Computed values

When the (11-20) surface plane of trigonal MgZnSSe [P3m1] (film 8.1 angstroms in thickness) is calculated with PBE, the electron affinity is 3.6 eV.
When the (110) surface plane of tetragonal TaP [I4₁md] (film 4.7 angstroms in thickness) is calculated with r2SCAN, the work function is 4.6 eV.
When a sheet of ZrTiSe2Te2 [Pm] (1 layer) is calculated with optB88-vdW (remark: doubtful), the work function is 5.0 eV.
We ran PBE on the (110) surface of TiHfCN [P4/mmm] (6.7 Å film) (remark: doubtful: it includes the strain energy of another functional's geometry) and found that its surface energy is 1.3 J/m².
When MgCdZnO3 [Cm] is calculated with SevenNet-l3i5 (machine-learned potential), the bulk modulus is 109 GPa.
We ran PBE on orthorhombic Ti₂V₂SiGe₃ [Fmm2] (remark: doubtful: it includes the strain energy of another functional's geometry) and found that its energy of mixing from TiVGe2 and TiVSi2 in the Pmm2 structure is 7.229 meV/atom.
We ran PBEsol on PbAs2O6 [P-31m] and found that its formation energy is -1.4 eV per atom.
We ran PBEsol on orthorhombic PtNiGe₂ [Pmn2₁] and found that its density of states within about 0.2 eV of the Fermi level is 0.297 states/eV per atom.
When the (111) surface plane of cubic Ag₃Pt [Pm-3m] (film 4.6 angstroms in thickness) is calculated with r2SCAN, the work function is 4.9 eV.
We ran LDA on neutral interstitial O in tetragonal Ge [I4₁/amd] (referenced to the elemental phases, 32 atoms per supercell, biaxial ε∥ = +0.5% in (001)) (remark: doubtful: it includes the strain energy of another functional's geometry) and found that its formation energy is -1.7 eV.
Experimentally, TiO2 (rutile, P42/mnm) has a formation enthalpy of -945 kJ/mol, or -3.26 eV/atom (298.15 K). We ran LDA on TiO₂(B) (remark: doubtful: it includes the strain energy of another functional's geometry) and found that its formation energy is -3.4 eV per atom.
When NiAs-type ZrTe is calculated with revPBE, the density of states within about 0.4 eV of the Fermi level is 0.420 states/eV per atom.